Simulation summary

Formula, Theory, Nearest-neighbor Rh distance at the lowest-energy site [Å], Height above the topmost atom of the clean surface at the most stable adsorption site [Å], Bader charge at the lowest-energy site [e], "Adatom local spin magnetic moment, magnitude, by Hirshfeld analysis at the energetically most favorable site [Bohr magnetons]", E(hcp) − E(fcc) [eV]
a single Co adatom on Rh(111) under 3% of biaxial compression, PBEsol, 2.34, 1.80, 0.34, 2.12, -0.008